First-principles data

amorphous In-Ga oxide (In:Ga = 1:5), O atom (bonded to 2 Ga; 3.11 Å from the defect) at an O vacancy (charge +2; the missing O was bonded to 2 Ga; nearest metals Ga at 2.7 Å, Ga at 2.7 Å, Ga at 2.9 Å, Ga at 2.9 Å and Ga at 3.4 Å)
functional: HSE06 on r2SCAN geometries
remark: such values missed their lab check; a learned potential made the glass; includes a lasting rearrangement of the glass
quadrupole coupling C_Q of ¹⁷O: -6.58 MHz

amorphous multicomponent oxide with In, Ga and Zn cations in a mole ratio of 4:1:1, O atom (bonded to 2 In and 1 Ga; 3.83 Å from the defect) at an O vacancy (charge +2; the missing O was bonded to 2 In and 1 Zn; nearest metals Zn at 1.9 Å, In at 1.9 Å, In at 2.3 Å, In at 3.1 Å and In at 3.2 Å)
functional: r²SCAN
remark: not checked against measurements; a learned potential made the glass; without the cell's charged background, about 0.2 eV higher per unit of positive charge; with the core hole its sign may differ
initial-state O 1s binding-energy shift (relative to its element's mean in the defect-free film): 0.10 eV
initial-state O 1s binding-energy shift (relative to the same atom without the defect): -0.29 eV

HfZrO4 (space group Pc), Y on Zr's site next to interstitial H, polar orthorhombic phase, Hf and Zr in alternate (001) planes, charge -1, spin 1/2, about C1 symmetry, nucleus: O with 1 H at 1.01 Å, 2 Hf at 2.11 to 2.25 Å and 1 Y at 2.36 Å, 3.32 Å from the atom with the most spin
functional: PBEsol on HSE06 geometries
remark: this charge is never the stable one
isotropic ¹⁷O hyperfine coupling a: -76.5 MHz
axial ¹⁷O hyperfine coupling b (A∥ = a + 2b): -10.1 MHz
quadrupole coupling eQVzz/h of ¹⁷O: -5.78 MHz
net spin on the atom (in its Voronoi cell): 0.064 electrons

the gas-phase ligand exchange GaH(CH3)2 + SiH4 → GaH2(CH3) + SiH3CH3
functional: ωB97X-D3(BJ)
activation entropy at 298 K and 1 bar (from separated reactants, singlet path): -155.1 J/(mol K)
zero-point contribution to the activation enthalpy (from separated reactants, singlet path): 12.8 kJ/mol

V_O + H near the interface of a-Al2O3 on a-SiO2, 2.6 Å into the a-Al2O3 from interface 1
functional: r²SCAN
remark: one site in one model; includes a wider rearrangement of the stack; an unsure charge correction; not checked against measurements
binding energy (positive if bound) relative to a free H atom (charge -1 before and after): 3.79 eV
binding energy (positive if bound) relative to a free H atom (Fermi level at the CBM of amorphous Al2O3): 3.22 eV

polar orthorhombic (Pca21) HfO2 with Li on 6.25% of the cation sites and compensating vacancies on 4.69% of the O sites, stress-free, one quasi-random Hf30Li2O61 cell
functional: r2SCAN+rVV10
mean Born effective charge of Li: 1.16 e
mean Born effective charge of Hf: 5.12 e
mean Born effective charge of O: -2.55 e

amorphous In-Zn oxide (In:Zn = 1:2), Zn atom (bonded to 4 O at 1.88 to 2.07 Å), defect-free, quenched sample 4
functional: HSE06 on r2SCAN geometries
remark: such values missed their lab check; a learned potential made the glass
quadrupole coupling C_Q of ⁶⁷Zn: 31.0 MHz

reaction TiCpCl3* → Ti(cyclo[CCHCHCHCH])Cl3* + H* on Al-terminated Al3Ti(110) precovered with 17.1 Al per nm², A = 1.4 nm²
functional: RPBE//rev-vdW-DF2
remark: the surface itself rearranges; the barrier may be too low, as DFT didn't follow the whole path; DFT didn't follow the whole path
energy of the transition state relative to the gas-phase reactant: 1.38 eV
energy of the transition state less that on the clean surface, both relative to the gas: -0.20 eV

wurtzite AlN co-doped with Be (16.7% of cation sites) and Si (16.7% of cation sites), zero external stress, single Al32Be8Si8N48 SQS cell, concerted ferroelectric switching via layered hexagonal geometry
functional: LDA
remark: the same calculation in r2SCAN+rVV10 missed its lab check; real films switch at far lower fields
intrinsic coercive field from the path's steepest slope (forward): 31.8 MV/cm
intrinsic coercive field from the path's steepest slope (backward): 32.1 MV/cm

monoclinic HfO2 (space group P21/c), F on O's site next to Nb on Hf's site, in its lowest form at each charge
functional: r²SCAN
remark: the pair may not be bound; not checked against measurements
relaxation volume (charge +2, Fermi level at the valence band top): -3.5 Å³
relaxation volume (charge +2, Fermi level at the conduction band bottom): -1.8 Å³
slope of the formation energy with tensile biaxial strain in the (001) plane (charge +2, Fermi level at the valence band top): 99 meV/%
slope of the formation energy with tensile strain under uniaxial stress along [100] (charge +2, Fermi level at the valence band top): 94 meV/%

AlP (space group F-43m, #216)
functional: r²SCAN
Bader charge of P (on the site beside 4 Al): -2.13 e
Bader charge of Al (on the site beside 4 P): 2.13 e

amorphous multicomponent oxide with In, Ga and Zn cations in a mole ratio of 3:1:1, Ga atom (bonded to 4 O; 2.91 Å from the defect) at interstitial H (charge +1; as a hydroxyl; nearest metals In at 2.6 Å, Ga at 2.7 Å, In at 2.7 Å, In at 2.8 Å and In at 2.8 Å)
functional: r²SCAN
remark: not checked against measurements; a learned potential made the glass; without the cell's charged background, about 0.2 eV higher per unit of positive charge; with the core hole its sign may differ
initial-state Ga 1s binding-energy shift (relative to its element's mean in the defect-free film): -0.24 eV
initial-state Ga 1s binding-energy shift (relative to the same atom without the defect): 0.06 eV

SiBrCH3(ads) on the mixed Si–Ti termination of C54-TiSi2(131) (unit cell edges a < b < c)
functional: rev-vdW-DF2
remark: some starts fell apart, so it may be short-lived
net Bader charge on the adsorbate: -0.45 e
work function change on adsorption (one adsorbate per 1.11 nm²): -0.15 eV
highest harmonic wavenumber of the adsorbate: 3037 cm-1

Ge dangling bond, two Ge and one Si backbonds, near the SiO2/Si0.25Ge0.75(001) interface with relaxed Si0.25Ge0.75, 0.5 Å into the Si0.25Ge0.75 from interface 2, total charge 0, reaction: Ge• + H2 → Ge-H + H
functional: HSE
remark: one path at one site in one model; this method missed its lab check
reaction energy from separated reactants to separated products: 1.35 eV

F-terminated amorphous Al2O3 (7.2 F nm⁻²), surface Al atom (bonded to 4 O and F, and to O of the adsorbate; 1.7 Å below the adsorbate-free surface's top heavy atom) beside intact adsorbed hexafluoroacetylacetone (enol), θ = 0.90 nm⁻²
functional: r2SCAN ΔSCF on r2SCAN+rVV10 geometries
remark: its lab check passed, but had no case like this; one small patch, and a learned potential made the glass; the surface is metastable, as it has a lower form; its calibration, in a metal, may not carry over
core-level Al 2p3/2 binding energy (from the vacuum level of the adsorbate-free surface, calibrated to one measured line): 81.92 eV

acetic acid adsorbed on fluorinated bixbyite In2O3(111), with 10.1 F per nm², molecular adsorption, coverage 0.56 nm⁻²
functional: RPBE-D3//r2SCAN+rVV10
remark: not checked against measurements; one of several forms of this termination
adsorption energy (negative if bound): -1.10 eV

elementary step SiHCl3* → SiHCl2* + Cl* on Mo3Si(110) (Si termination) with N(CH3)2 pre-adsorbed at 3.7 per nm², A = 1.35 nm²
functional: harmonic transition-state theory on r2SCAN+rVV10//rev-vdW-DF2
remark: the same calculation in rev-vdW-DF2 missed its lab check on clean surfaces' barriers; the layer rearranges into a higher form than its reference, and a lower one may exist; the barrier may be too high, as the path starts above the reactants' lowest state; the search may have missed a lower arrangement of the layer; a lower path may have been missed; DFT didn't follow the whole path
log10 of the backward rate constant in s⁻¹ (300 °C, per site at unit coverages): -5.1

CdS (space group P6_3mc, #186), wurtzite-type, sheared along [-12-10] on (10-10) with the remaining stresses relaxed to zero
functional: r²SCAN
remark: this method missed its lab check
ideal shear strength (first peak of the true stress): 2.64 GPa
ratio of the ideal strength to the shear modulus: 0.161

2H-WSe2 (P63/mmc) with Fe on 4.17% of the W sites (6.7×10²⁰ cm⁻³), bulk layered crystal, periodic array of neutral dopants, at the undoped r2SCAN+rVV10 lattice, site symmetry -6m2, no spin-orbit coupling
functional: r2SCAN on r2SCAN+rVV10 geometries
remark: not checked against measurements; another form is close in energy, and other methods may prefer it
shift on doping of the lowest level into which the conduction band edge splits (majority spin): 0.056 eV
spectral weight of the lowest level into which the conduction band edge splits (majority spin): 67 %
shift on doping of the second-lowest level into which the conduction band edge splits (majority spin): 0.282 eV
spectral weight of the second-lowest level into which the conduction band edge splits (majority spin): 17 %

a single Mo adatom on bare InAs(110)
functional: HSE06+D3(BJ)//r2SCAN+rVV10
remark: the same calculation in r2SCAN+rVV10 missed its lab check on metal adatoms; the adatom is metastable, as it's lower once it enters or rearranges the surface; it lies within the top layers, so is no ordinary adatom; functionals disagree on its spin
adsorption energy from the free atom (negative if bound): -2.604 eV

HfN (space group Fm-3m, #225), random distribution of Mo on the Hf sublattice, Hf-site fraction 24%, overall site fraction 12.0/100
functional: GGA-PBEsol
root-mean-square displacement of the atoms from their lattice sites: 0.10 Å
largest principal strain against the perfect crystal at equal volume (in any cell, uncertain by up to 2 points): 0.4 %

gas-phase formation of BCl2NHC(CH3)3 and HCl from BCl3 and (CH3)3CNH2 by protonolysis
functional: r2SCAN-D4//ωB97X-D3(BJ)
remark: the same calculation in ωB97M-V missed its lab check on activation energies
activation enthalpy at 298 K (from separated reactants, singlet path): -7.2 kJ/mol

clean 2×1-reconstructed Si(001), reaction SiHCl3(g) → SiCl3* + H* (dissociative adsorption) at facing atoms of two dimer rows (bare Si and bare Si), simulation cell of area 2.36 nm²
functional: transition-state theory on HSE06-D3(BJ)//r2SCAN+rVV10
remark: r2SCAN+rVV10 missed its lab check on barriers; a bare dimer is flat rather than buckled in some state; a spin crossing wasn't calculated
log10 of the rate of crossing the barrier in s⁻¹ (from the gas at 1 Torr, per free site, 400 °C): -0.8
log10 of the rate of crossing the barrier in s⁻¹ (from the gas at 1 Torr, per free site, 600 °C): -0.1
log10 of the rate of crossing the barrier in s⁻¹ (from the gas at 1 Torr, per free site, 800 °C): 0.4
log10 of the rate of crossing the barrier in s⁻¹ (from the gas at 1 Torr, per free site, 1000 °C): 0.8
log10 of the rate constant of crossing the barrier in s⁻¹ (from the adsorbed state, 400 °C): 6.0
log10 of the rate constant of crossing the barrier in s⁻¹ (from the adsorbed state, 600 °C): 7.5

non-crystalline In-Zn oxide of metal composition In:Zn = 1:5, O atom (bonded to 1 In and 3 Zn; 3.12 Å from the defect) at an O vacancy holding one H (charge +1; as H on metal; the missing O was bonded to 2 In and 2 Zn; nearest metals Zn at 2.0 Å, Zn at 2.0 Å, In at 2.2 Å, In at 2.9 Å and Zn at 3.2 Å)
functional: r²SCAN
remark: not checked against measurements; a learned potential made the glass; without the cell's charged background, about 0.2 eV higher per unit of positive charge; with the core hole its sign may differ
initial-state O 1s binding-energy shift (relative to its element's mean in the defect-free film): 0.54 eV
initial-state O 1s binding-energy shift (relative to the same atom without the defect): 0.22 eV

V_Ga near the HfO2/(0001)-oriented GaN interface, d = 0.9 Å from interface 1 into GaN, (0001) Ga-face of GaN abutting HfO2, NN: 3 N + 1 O
functional: HISS
remark: one site in one model; shallow levels aren't counted; the defect moves or rebonds away from this site; includes a wider rearrangement of the stack
stable charge with the Fermi level at the VBM of GaN: 4 e
stable charge with the Fermi level at the CBM of GaN: -3 e

monoclinic ZrO2 (space group P21/c), La on Zr's site next to Ti on Zr's site, in its lowest form at each charge
functional: r²SCAN
remark: the supercell may bias an open shell's anisotropy; not checked against measurements
slope of the formation energy with tensile biaxial strain in the (001) plane (charge -2, Fermi level at the valence band top): -216 meV/%
slope of the formation energy with tensile strain under uniaxial stress along [100] (charge -2, Fermi level at the valence band top): -132 meV/%

ZrN (space group Fm-3m, #225), (100) equi-biaxial tensile straining with free Poisson relaxation perpendicular to the plane
functional: GGA-PBEsol
remark: past the first instability in r2SCAN
mean in-plane true stress (at 10% biaxial strain): 34.4 GPa
mean in-plane true stress (at 12% biaxial strain): 36.1 GPa
mean in-plane true stress (at 14% biaxial strain): 36.4 GPa
mean in-plane true stress (at 16% biaxial strain): 36.3 GPa
mean in-plane true stress (at 18% biaxial strain): 35.7 GPa

RuCl2(CO)3* + Al* → RuCl(CO)3* + AlCl* step on Al-terminated RuAl(100) bearing an Al precoverage of 14.9 atoms per nm², A = 1.61 nm²
functional: harmonic transition-state theory on optB88-vdW//rev-vdW-DF2
remark: the same calculation in rev-vdW-DF2 missed its lab check on clean surfaces' barriers; the surface itself rearranges; it may split as it lands; the layer is metastable; no saddle was found on the path; may be too fast, as any rise to the separated fragments isn't counted
log10 of the forward rate constant in s⁻¹ (200 °C, per site at unit coverages): 10.4
log10 of the forward rate constant in s⁻¹ (300 °C, per site at unit coverages): 10.9
log10 of the forward rate constant in s⁻¹ (400 °C, per site at unit coverages): 11.3

loss of one H atom from adsorbed CH3C(CH)(CH2)NH2 to the Pt(111) surface, leaving CH3C(C)(CH2)NH2* and H*
functional: optB88-vdW//rev-vdW-DF2
remark: the same calculation in rev-vdW-DF2 missed its lab check
activation barrier from the adsorbed reactant: 0.85 eV

cyclic surface species [C(CHCH)CCCHCH] on the Al termination of NiAl(100)
functional: optB88-vdW//rev-vdW-DF2
remark: the same calculation in rev-vdW-DF2 missed its lab check
formation energy (against CH4(g) and H2(g)): 6.49 eV

non-crystalline In-Ga oxide of metal composition In:Ga = 2:1, In atom (bonded to 6 O; 3.01 Å from the defect) at an O vacancy with one H 4.3 Å away (charge -1; as H on metal; the missing O was bonded to 2 In and 1 Ga; the metals nearest to the vacant site are In at 1.8 Å, In at 2.0 Å, In at 2.2 Å, In at 2.3 Å and In at 3.8 Å)
functional: r²SCAN
remark: not checked against measurements; a learned potential made the glass; it may ionize in a larger cell; metals trap two of the electrons, and in HSE06 such forms are almost never as stable as charge +1; without the cell's charged background, about 0.2 eV higher per unit of positive charge; with the core hole its sign may differ
initial-state In 1s binding-energy shift (relative to its element's mean in the defect-free film): -0.10 eV
initial-state In 1s binding-energy shift (relative to the same atom without the defect): -0.01 eV

reaction CH4* → CH3* + H* on Ru/Si-terminated CsCl-type RuSi(110) precovered with 8.2 CH3 per nm², A = 0.97 nm²
functional: rev-vdW-DF2
remark: this method missed its lab check on clean surfaces' barriers; the surface itself rearranges; the barrier may be too high, as the path starts above the reactants' lowest state; the layer rearranges into a higher form than its reference, and a lower one may exist
activation barrier from the adsorbed reactant: 1.99 eV